low-cristobalite SiO2(101) carrying 4.9 single silanol (≡Si–OH) sites per nm², etch step (*O)SiF2(CH3) + HCl(g) → *OH + SiClF2(CH3)(g) (HCl breaking the last Si-O back bond), 1.63 nm² slab model
functional: HSE06-D3(BJ)//r²SCAN+rVV10 with a CCSD(T) cluster correction
remark: not checked against measurements
adsorption energy before reaction (negative if bound): -0.34 eV
reaction energy (from the separated reactants to the separated products): 0.62 eV
reaction energy (from the separated reactants to the adsorbed products, before desorption): 0.25 eV
desorption energy of the gaseous product: 0.37 eV

monoclinic HfO2(-111), hydroxylated with 2.3 nm⁻² terminal OH, 2.3 nm⁻² bridging OH and 2.3 nm⁻² H2O, reaction O-H* + GaMe3 → O-GaMe2* + CH4 (first ligand exchange), lateral cell area of 1.31 nm²
functional: HSE06-D3(BJ)//r²SCAN+rVV10
remark: not checked against measurements; other bonds change too
adsorption energy before reaction (negative if bound): -1.11 eV

otherwise H-covered Si(110), reaction GeH4(g) → GeH3* + H* (dissociative adsorption) at two top atoms that face each other across a trough (bare Si and bare Si), 1.25 nm² cell
functional: RPBE//r²SCAN+rVV10
remark: not checked against measurements
adsorption energy before reaction (negative if bound): 0.25 eV
reaction energy (from the separated reactants to the product): -1.97 eV

otherwise H-covered Ge(110), reaction C2H2(g) → C2H2* (addition to dangling bonds; one C atom bonds to each site) at two top atoms that face each other across a trough (bare Ge and bare Ge), 1.36 nm² cell
functional: HSE06-D3(BJ)//r²SCAN+rVV10
remark: not checked against measurements
adsorption energy before reaction (negative if bound): -0.59 eV
reaction energy (from the separated reactants to the product): -2.86 eV

hydroxylated hexagonal-phase La2O3 (0001) (OH coverage = 10.0 nm⁻²), reaction O-Zr(C5H5)(NMe2)2* + H2O → O-Zr(C5H5)(NMe2)(OH)* + HNMe2 (co-reactant's ligand exchange; following O-H* + ZrCp(NMe2)3 → O-Zr(C5H5)(NMe2)2* + HNMe2; the grafted Zr is bonded to one O and one OH of the surface), lateral cell area of 1.20 nm²
functional: ωB97M-V//r²SCAN+rVV10
remark: not checked against measurements
adsorption energy before reaction (negative if bound): -0.78 eV
reaction energy (from the separated reactants to the separated products): -0.93 eV
reaction energy (from the separated reactants to the adsorbed products, before desorption): -1.14 eV
desorption energy of the gaseous product: 0.22 eV

H-terminated GaN(000-1), reaction InCH3(g) + H* → InH(CH3)* (insertion in a surface bond) at a surface N atom, 75% H coverage of the top-layer atoms, lateral cell area 1.05 nm²
functional: RPBE//r²SCAN+rVV10
remark: not checked against measurements
adsorption energy before reaction (negative if bound): -0.39 eV
reaction energy (from the separated reactants to the product): 0.04 eV

dimerized Si0.5Ge0.5(100)-(2×1) with all dimer atoms singly capped by hydrogen, etch step (*Ge)2(*SiH)Ge• + CF4(g) → (*Ge)2(*SiH)GeF + CF3(g) (the dangling bond taking F from CF4), 1.22 nm² slab model
functional: r²SCAN+rVV10
remark: not checked against measurements; one random arrangement of the alloy
adsorption energy before reaction (negative if bound): -0.19 eV
reaction energy (from the separated reactants to the separated products): 0.66 eV
reaction energy (from the separated reactants to the adsorbed products, before desorption): 0.42 eV
desorption energy of the gaseous product: 0.24 eV

hydroxylated α-Al2O3(0001), with 15.3 bridging OH per nm², reaction O-H* + Cu(dmap)2 → O-Cu(dmap)* + Hdmap (first ligand exchange; dmap = 1-dimethylamino-2-propoxo), 1.37 nm² cell
functional: HSE06-D3(BJ)//r²SCAN+rVV10
remark: not checked against measurements
adsorption energy before reaction (negative if bound): -1.87 eV
reaction energy (from the separated reactants to the separated products): -0.10 eV
reaction energy (from the separated reactants to the separated products, at the best site found): -0.50 eV
reaction energy (from the separated reactants to the adsorbed products, before desorption): -0.90 eV
desorption energy of the gaseous product: 0.80 eV